Calculated properties

At the rev-vdW-DF2 level, Nb_Pd in Pd(100) (site depth 1.9 Å) shows a height of Nb above the clean surface's top atoms of -1.85 Å, a displacement of Nb from the lattice site of 0.08 Å, a distance from Nb to the nearest Pd of 2.69 Å, a Bader charge of Nb of 1.51 e and a largest displacement of a host atom of 0.05 Å.
At the HSE06 level, a nearest-neighbor Si(Hf)–Si(Hf) pair in hafnon (hafnium orthosilicate) (charge -1, spin 1/2, about C1 symmetry, nucleus: Si with 4 O at 1.67 to 2.07 Å, part of the defect and with the most spin) (remark: this charge is never the stable one) shows a net spin on the atom (in its Voronoi cell) of 0.577 electrons, a net s spin on the atom (in its PAW sphere) of 0.175 electrons, a net p spin on the atom (in its PAW sphere) of 0.160 electrons and a net d spin on the atom (in its PAW sphere) of 0.014 electrons.
At the r2SCAN level, an O atom (bonded to 1 In, 1 Ga and 2 Zn; 3.43 Å from the defect) at interstitial H (charge +1; as a hydroxyl; nearest metals Ga at 2.4 Å, Zn at 2.4 Å, Zn at 2.7 Å, In at 3.0 Å and In at 3.2 Å) in a-InGaZnO (In:Ga:Zn = 3:1:1) (remark: not checked against measurements; a learned potential made the glass; without the cell's charged background, about 0.2 eV higher per unit of positive charge; with the core hole its sign may differ) shows an initial-state O 1s binding-energy shift (relative to its element's mean in the defect-free film) of 0.30 eV and an initial-state O 1s binding-energy shift (relative to the same atom without the defect) of 0.09 eV.
At the r2SCAN+rVV10 level, the reaction O-GaMe2* + O3 → O-GaMe(OOOMe)* (oxidant's insertion; following O-H* + GaMe3 → O-GaMe2* + CH4; the grafted Ga is bonded to one O and one OH of the surface) on α-cristobalite SiO₂(101) with single silanols (one OH per surface Si) at 4.9 per nm² (1.63 nm² cell) (remark: not checked against measurements) shows a reaction energy (from the separated reactants to the product) of -3.00 eV and a reaction energy (from the separated reactants to the product, at the best site found) of -3.12 eV.
According to DD-r2SCAN, a nearest-neighbor Ta(Hf)–V(Zr) pair in HZO (Pc) (an ordered alloy, in its lowest form at each charge) (remark: the supercell may bias an open shell's anisotropy; not checked against measurements) has a slope of the formation energy with tensile biaxial strain in the (001) plane (charge -4, Fermi level at the valence band top) of -96 meV/% and a slope of the formation energy with tensile strain under uniaxial stress along [100] (charge -4, Fermi level at the valence band top) of 62 meV/%.
According to ωB97M-V/C-PCM//B3LYP-D4, the aqueous cleavage of the Si-N bond of Si(NHSiH3)(NH2)2-NHSiH3 (a cluster model of silicon nitride) by HF with HCl (3 further explicit waters, etchant at 1 mol/L, its parts already together, associative path) (remark: this method missed its lab check) has a Gibbs energy of the third intermediate relative to the separated reactants (adduct, 25 °C) of -129.6 kJ/mol, a Gibbs energy of the fourth transition state relative to the separated reactants (Si-N breaks, 25 °C) of -123.4 kJ/mol and a Gibbs energy of the product complex relative to the separated reactants (25 °C) of -136.5 kJ/mol.
According to r2SCAN, a Zn atom (bonded to 4 O; 3.39 Å from the defect) at an O vacancy holding one H (charge +1; as H on metal; the missing O was bonded to 3 In; nearest metals In at 1.9 Å, In at 2.0 Å, In at 2.1 Å, Zn at 3.5 Å and In at 3.5 Å) in non-crystalline In-Zn oxide of metal composition In:Zn = 5:1 (remark: not checked against measurements; a learned potential made the glass; without the cell's charged background, about 0.2 eV higher per unit of positive charge; with the core hole its sign may differ) has an initial-state Zn 1s binding-energy shift (relative to its element's mean in the defect-free film) of -0.08 eV and an initial-state Zn 1s binding-energy shift (relative to the same atom without the defect) of -0.17 eV.
According to r2SCAN ΔSCF on r2SCAN+rVV10 geometries, a surface O atom (bonded to Mo of the adsorbate; accepting an H bond from O; 1.6 Å above the adsorbate-free surface's top heavy atom) beside reacted MoF6 (split into F5MoO (with O from the slab, on Ga) and F (on Ga)) on hydroxylated β-Ga₂O₃(010) surface with 5.8 terminal and 5.8 bridging OH groups per nm² (coverage 0.73 per nm²) (remark: its lab check passed, but had no case like this; other products may be lower) has a core-level O 1s binding energy (from the vacuum level of the adsorbate-free surface, calibrated to one measured line) of 536.65 eV, a core-level O 1s binding-energy shift (relative to the substrate's own line) of 0.91 eV, an initial-state part of the O 1s shift (relative to the substrate's own line) of 0.86 eV and a final-state (screening) part of the O 1s shift (relative to the substrate's own line) of 0.05 eV.
According to r2SCAN+rVV10, N adatom on clean Ag(111) (coverage 0.87 per nm²) has a deformation energy of the surface of 0.11 eV, an interaction energy of the deformed adsorbate and surface of -2.00 eV, a nonlocal dispersion term of the adsorption energy of -0.13 eV, a zero-point energy change on adsorption of 0.07 eV and a highest harmonic wavenumber of the adsorbate of 397 cm-1.
At the r2SCAN+rVV10 level, Ge(111)–Cl (one Cl per surface Ge) after uptake of 21.7 O per nm² (1.25 nm² cell) (remark: a rebuilt layer, which a real surface needn't reach; from a provisional projection) shows a mean O-Ge ICOHP (added O bonded to 2 Ge, with at least one of those over 0.6 Å above it) of -7.78 eV and a mean O-Ge bond order ICOBI (added O bonded to 2 Ge, with at least one of those over 0.6 Å above it) of 0.77.
According to r2SCAN+rVV10 on rescaled r2SCAN geometries, F trapped at a vacancy of Mo in dimolybdenum carbide (Pbcn) (F next to 3 Mo and 1 C, including the vacancy's formation, F taken from F2 gas, removed Mo referred to the pure element) (remark: not checked against measurements) has a solution energy (without zero-point energy) of 0.55 eV and a solution energy (with zero-point energy from r2SCAN) of 0.58 eV.
At the r2SCAN level, one impact of a neutral 25 eV Cl atom on bare Mo(110) surface (incident along the normal, aimed at a point 0.1 Å from the highest Mo atom, on a line that passes 0.10 Å from Mo at the top and 1.47 Å from Mo 2.1 Å below the top, slab at 0 K, at the moment of the greatest force on the projectile) (remark: not checked against measurements; one trajectory, not a mean) shows a potential energy (relative to the slab at rest and the projectile far away) of 18.47 eV.
At the PBE0-D3(BJ)/SMD//B3LYP-D4 level, HF₂⁻ attack on a SiF₃-NHCH₃ cluster representing SiCN with Si–N bond rupture in aqueous medium (3 further explicit waters, etchant at 1 mol/L, associative path) (remark: this method missed its lab check; no saddle was found, so a constrained structure stands in for it; in ωB97M-V/SMD it lies below a neighboring minimum, so is no barrier from that side) shows a Gibbs energy of the first transition state relative to the separated reactants (Si-F forms, 25 °C) of 27.4 kJ/mol.
According to PBEsol on r2SCAN geometries, an extra Ir atom in amorphous Nb2O5 (Fermi level at mid-gap) (remark: not checked against measurements; a learned potential made the glass) has a most stable charge state of 3 e.
According to r2SCAN, O on P's site next to Si on In's site in zinc-blende InP (F-43m) (charge 0, Cs symmetry) has a bond length Si-O (at the defect, 64-site cell, one k-point) of 1.618 Å and a net spin moment of 0 μB.
According to r2SCAN, wz-Zn₀.₆₇Mg₀.₃₃O with Sc and compensating vacancies on 8.33% and 4.17% of the cation lattice sites, respectively (stress-free, one quasi-random Zn26Mg16Sc4O48 cell, single domain) (remark: the same calculation in r2SCAN+rVV10 missed its lab check; uncertain, as one strain is very soft; functionals disagree widely) has a piezoelectric constant d33 of 43.8 pm/V.
According to harmonic transition-state theory on r2SCAN+rVV10//rev-vdW-DF2, Rh(CH₂CHCH₂)₃* + O* → Rh(CH₂CHCH₂)₂(CH₂CHCH)* + OH* on Rh(111) (10.2 O/nm² precoverage) (1.57 nm² cell) (remark: the same calculation in rev-vdW-DF2 missed its lab check on clean surfaces' barriers; an adsorbed state may be short-lived; the slab's lower magnetic state isn't used; may be too fast, as any rise to the separated fragments isn't counted) has a log10 of the forward rate constant in s⁻¹ (200 °C, per site at unit coverages) of -4.5, a log10 of the forward rate constant in s⁻¹ (300 °C, per site at unit coverages) of -1.4 and a log10 of the forward rate constant in s⁻¹ (400 °C, per site at unit coverages) of 0.8.
According to PBEsol ΔSCF on r2SCAN+rVV10 geometries, a C atom (in C8H10O2Ru; bonded to 2 H, C and Ru; one of 2 alike) of the adsorbed product of the step Ru(dmbd)(CO)3 → Ru(dmbd)(CO)2* + CO (dmbd = 2,3-dimethylbutadiene) on monoclinic HfO₂(-111) hydroxylated to 2.3 bridged and 2.3 terminal OH groups/nm² (coverage 0.76 per nm²) (remark: its lab check passed, but had no case like this; the product may have lower forms) has a core-level C 1s binding energy (from the vacuum level of the adsorbate-free surface, calibrated to one measured line) of 288.72 eV.
At the TASK on r2SCAN geometries level, GaAlAs₂ (space group P-4m2) with 6.25% of the As atoms replaced by O (1.4×10²¹ cm⁻³) (ordered alloy, periodic array of neutral dopants, at the undoped r2SCAN lattice, site symmetry mm2, no spin-orbit coupling) (remark: not checked against measurements; another form is close in energy, and other methods may prefer it) shows an energy of the conduction valley at Γ relative to the band edge (undoped host) of 0.159 eV and an energy of the conduction valley at 0.94 of the way from Γ to M relative to the band edge (undoped host) of 0.352 eV.
At the HSE06 on r2SCAN geometries level, an O atom (bonded to 2 Ga and 1 Zn; 1.84 Å from the defect) at an O vacancy (charge +2; the missing O was bonded to 3 Ga; nearest metals Ga at 1.8 Å, Ga at 1.8 Å, Ga at 2.3 Å, Zn at 3.3 Å and Zn at 3.4 Å) in non-crystalline Ga-Zn oxide of metal composition Ga:Zn = 1:1 (remark: such values missed their lab check; a learned potential made the glass; includes a lasting rearrangement of the glass) shows a quadrupole coupling C_Q of ¹⁷O of 6.03 MHz.
At the TASK level, a Si vacancy near the interface of a HfO₂/SiO₂ stack on Si(110) (4.4 Å into the Si from interface 1, the upper (110) face of Si against SiO2, at a site bonded to 4 Si) (remark: one site in one model; a nearby site is lower; a lower state of another sort isn't counted; the same calculation in HSE06 missed its lab check) shows an effective correlation energy U (charge +1) of 0.29 eV, an effective correlation energy U (charge 0) of 0.69 eV and an effective correlation energy U (charge -1) of 0.28 eV.
According to r2SCAN with HSE06 band edges, P on O's site in ZnInGaO4 (R3m) (on the 3a site with 3 Ga neighbours at a mean 1.91 Å, in the growth that favours it most, with chemical potentials relative to the elements of -1.35 eV for P and -3.07 eV for O) (remark: an unsure finite-size correction; not checked against measurements) has a formation energy with Fermi level at valence band top (charge +7) of -8.91 eV.
At the ωB97M-V/SMD//B3LYP-D4 with no outer waters level, aqueous [Fe(NO3)2(H2O)3] (pentagonal bipyramidal, quintet, ligand bound by 4 O; ligand, in any protonation state: nitrate) shows a lowest Wiberg bond order from Fe to the ligand's O of 0.11, a highest Wiberg bond order from Fe to the ligand's O of 0.15, a lowest Wiberg bond order from Fe to water of 0.16 and a highest Wiberg bond order from Fe to water of 0.17.
At the ωB97M-V/C-PCM//B3LYP-D4 level, the aqueous oxidation of the Ge-Ge bond of GeH3-GeH3 (a cluster model of germanium) by H2O2 (3 further explicit waters, etchant at 1 mol/L, one-step oxidation) (remark: this method missed its lab check) shows a Gibbs energy of the transition state relative to the separated reactants (2 Ge-O bonds form, Ge-Ge breaks and O-O breaks, 25 °C) of 174.0 kJ/mol.
According to HSE06, interstitial O near the a-Al₂O₃/a-SiO₂ interface (0.9 Å into the amorphous Al2O3 from interface 2, bonded to 4 Al at charge +2, bonded to 4 Al at charge -2) (remark: one site in one model; the defect moves or rebonds away from this site) has a net spin moment (charge state +2) of 0.00 μB, a length of the O atom's shortest bond, to Al (charge state +2) of 1.797 Å and an intrinsic atomic orbital (IAO) charge of the O atom (charge state +2) of -0.87 e.
According to optB88-vdW//rev-vdW-DF2, Cu(hfac)(cod) adsorbed on Al-terminated θ-CuAl2(001) precovered with 21.9 Cu per nm² (1.83 nm² cell, cod: 1,5-cyclooctadiene, hfac: hexafluoroacetylacetonate) (remark: the same calculation in rev-vdW-DF2 missed its lab check on clean surfaces; the surface itself rearranges; the layer rearranges into a lower form than its reference; an adsorbed state may be short-lived; it may split as it lands; the layer is metastable) has an adsorption energy (negative if bound) of -2.36 eV.
At the RPBE//r2SCAN+rVV10 level, the reaction AsH* → As* + H* (decomposition of an adsorbed fragment; the group's H moves to a surface Ge atom that is bonded to its site) bridging neighbouring atoms of two dimers in one row (Ge and Ge) on 2×1-reconstructed Si(001) surface with its top layer of Ge, otherwise clean (2.36 nm² cell) (remark: r2SCAN+rVV10 missed its lab check on barriers) shows an activation barrier of 1.02 eV and a reverse barrier of 0.66 eV.
According to r2SCAN+rVV10//rev-vdW-DF2, Ir(EtCp)(CO)2 adsorbed on Ir(111) precovered with 7.4 O per nm² (1.61 nm² cell) (remark: the same calculation in rev-vdW-DF2 missed its lab check on clean surfaces; an adsorbate's ring lies on the surface, and has nearly left its metal) has a change in adsorption energy from the clean surface (positive if weaker) of 1.59 eV.
At the RPBE//rev-vdW-DF2 level, the reaction (CH3)2NNH2* → CH3N(CH2)NH2* + H* on Ru(0001) precovered with 3.1 Me-amd per nm² (1.59 nm² cell, Me-amd: N,N'-dimethylacetamidinate) (remark: the clean surface's cell may differ in width) shows an energy of the transition state less that on the clean surface, both relative to the gas of 2.22 eV.
At the r2SCAN+rVV10//rev-vdW-DF2 level, the reaction CHCHCHCHC* + O* → CCHCHCHC* + OH* on Pt(111) (remark: not checked against measurements) shows a reaction energy (each species adsorbed separately) of 0.04 eV.
At the LAK on r2SCAN geometries level, an O atom (bonded to 1 In, 1 Ga and 1 Zn; 3.48 Å from the defect) at an O vacancy holding one H (charge -1; as H on metal; the missing O was bonded to 3 In; nearest metals In at 1.9 Å, In at 2.2 Å, In at 2.2 Å, Zn at 3.5 Å and Zn at 3.5 Å) in a-InGaZnO (In:Ga:Zn = 3:1:2) (remark: such values missed their lab check; a learned potential made the glass; it may ionize in a larger cell; metals trap two of the electrons, and in HSE06 such forms are almost never as stable as charge +1; includes a lasting rearrangement of the glass) shows a quadrupole coupling C_Q of ¹⁷O of 4.94 MHz.
At the r2SCAN+rVV10 level, the reaction CH3* + H* → CH4(g) (recombinative desorption) at two bonded surface atoms (Al-CH3 and As-H) on otherwise adsorbate-free GaAs(110) surface (1.35 nm² cell) (remark: not checked against measurements) shows a reaction energy (to the separated products) of 0.12 eV, a reaction energy (to the adsorbed products, before desorption) of -0.07 eV and a desorption energy of the gaseous product of 0.20 eV.